DFT results

SnGe2 [P3m1], neutral Sn vacancy (site 2 of 2), 24-atom cell, Ge-rich by GGA-PBEsol (remark: doubtful: it includes the strain energy of another functional's geometry) => E_form 2.8 eV
SrS, (110) thin film, thickness ~8 Å, Ca replacing the outermost Sr atoms by GGA-PBEsol => electron affinity 2.4 eV
CoNiCuPd [Pmm2] by GGA-PBE => total magnetic moment per atom 0.6 μB per atom
TaW2 [Fmmm], (001) face, 6.8 Å thick layer by GGA-PBE (remark: doubtful: it includes the strain energy of another functional's geometry) => surface formation energy 3.4 J m⁻²